Calculated properties

Q: What does DFT (HSE06) give for Ag2NiMnO4 (P2/m) (start: HSE06)?
A: The HSE06 generalized Kohn–Sham gap underlying the G₀W₀ calculation is 1.43 eV.